Formula	Symmetry	Case	Method	Remark	Surface formation energy [J/m²]	measured
Nb5CN4(110)	No. 87	4.9 Å thick	DFT (r2SCAN)	doubtful: it includes the strain energy of another functional's geometry	1.87	-
Sr2HfTiO6(100)	No. 87	11.2 Å thick	MACE-MPA-0 (machine-learned potential)	-	1.02	-
Nb3VC2	P3m1	(11-20) surface, 4.6 Å film	PET-OMAD-S (machine-learned potential)	-	3.02	-
zinc-blende magnesium selenide(110)	-	4.2 Å thick	PET-OMAD-S (machine-learned potential)	-	0.42	-
rock-salt RbF	Fm-3m	(001) surface, 8.6 Å film	DFT-PBEsol	-	0.24	-
ordered Hf0.5Zr0.5O2(100)	No. 59	3.5 Å thick	SevenNet-l3i5 (machine-learned potential)	-	0.81	-
AuCuSn8(100)	No. 21	6.7 Å thick	DFT (r2SCAN)	doubtful: it includes the strain energy of another functional's geometry	0.39	-
copper chromium disulfide(11-20)	No. 160	6.9 Å thick	DFT-PBEsol	-	0.75	-
M'-lutetium orthotantalate(010)	-	5.4 Å thick	DFT-PBEsol	-	0.67	-
Cd5STe4	R3m	(11-20) surface, 4.6 Å film	DFT (r2SCAN)	doubtful: it includes the strain energy of another functional's geometry	0.22	-
HgCd2ZnO4	P3m1	(11-20) surface, 8.7 Å film	DFT-PBEsol	-	0.54	-
hcp nickel(0001)	-	15.9 Å thick	PET-OMat-S (machine-learned potential)	-	1.95	Ni (Fm-3m): mean surface energy 1.82 J/m²
AuCuIn8(010)	No. 21	17.9 Å thick	PET-OMat-S (machine-learned potential)	-	0.31	-
LiBSe2(11-20)	No. 156	3.5 Å thick	PET-MAD-S 1.6 (machine-learned potential)	-	-0.18	-
Zn5S4Se	Cm	(010) surface, 3.8 Å film	DFT-PBE	doubtful: it includes the strain energy of another functional's geometry	0.39	-
rock-salt titanium monocarbide(001)	-	17.2 Å thick	BLYP	-	1.23	TiC (Fm-3m): mean surface energy 1.19 J/m² (face)
Si3C(11-20)	No. 160	6.6 Å thick	DFT (r2SCAN)	-	1.09	-
RbO3Cl	R3m	(11-20) surface, 12.1 Å film	DFT-PBEsol	-	0.21	-
cesium monoxide(001)	No. 58	4.2 Å thick	DFT-PBEsol	-	0.13	-
ordered Ta0.5Nb0.5C(11-20)	No. 166	6.3 Å thick	DFT-PBEsol	doubtful: it includes the strain energy of another functional's geometry	3.57	-
FeB-type lanthanum monosilicide(010)	-	6.0 Å thick	WC	doubtful: it includes the strain energy of another functional's geometry	1.15	-
InAlO3(100)	No. 12	18.9 Å thick	DFT-PBE	doubtful: it includes the strain energy of another functional's geometry	0.36	-
MgAg(10-10)	No. 166	5.2 Å thick	DFT (LDA)	-	0.93	-
PdNi2(10-10)	No. 164	11.4 Å thick	MEAM (force field)	-	1.55	-
L10 FeNi(110)	No. 123	8.7 Å thick	WC	doubtful: it includes the strain energy of another functional's geometry	2.75	-
tetragonal γ-lithium metaaluminate(001)	-	7.8 Å thick	rigid-ion Morse (force field)	-	2.01	-
alpha-zirconium(0001)	No. 194	5.2 Å thick	PET-MAD-S 1.6 (machine-learned potential)	-	1.64	Zr (α (hcp), P63/mmc): mean surface energy 1.9 J/m²
NbWCr2N2	P4/nmm	(100) surface, 9.0 Å film	DFT (r2SCAN)	doubtful: it includes the strain energy of another functional's geometry	3.27	-
ordered Sc0.8Al0.2N(100)	No. 12	9.1 Å thick	PET-OMat-S (machine-learned potential)	-	3.03	-
HfSnO4(010)	No. 65	10.4 Å thick	PET-OMat-S (machine-learned potential)	-	1.25	-
B2 ruthenium monoaluminide(110)	-	12.5 Å thick	DFT (LDA)	-	2.63	-
HfO2	Pbca	(001) surface, 15.2 Å film	DFT (r2SCAN)	-	1.86	-